DFT results

Calculations on initially bare α-MoO3(010), after replacing 3.1 O per nm² by 2 Cl each (1.29 nm² cell) with r2SCAN+rVV10 (remark: a rebuilt layer, which a real surface needn't reach; the slab may be too thin) yield a mean Bader charge (added Cl bonded to 1 Mo) of -0.43 e and a mean Cl-Mo bond length (added Cl bonded to 1 Mo) of 2.275 Å. With r2SCAN+rVV10, we obtain for Ge(100)-(2×1) + 1 H per dimer atom + 6.3 O/nm² (lateral cell area of 1.28 nm²) (remark: a rebuilt layer, which a real surface needn't reach) a mean Bader charge (added O bonded to 1 Ge and 1 H) of -1.22 e, a mean O-Ge bond length (added O bonded to 1 Ge and 1 H) of 1.779 Å and a mean O-H bond length (added O bonded to 1 Ge and 1 H) of 0.970 Å. With r2SCAN+rVV10, we obtain for the hydroxylated (111) face of MgO with bromine in place of 9.8 of the original 13.1 bridge-bonded OH groups per square nanometer (lateral cell area of 0.92 nm²) (remark: a rebuilt layer, which a real surface needn't reach) a mean Bader charge (added Br bonded to 3 Mg) of -0.84 e and a mean Br-Mg bond length (added Br bonded to 3 Mg) of 2.654 Å.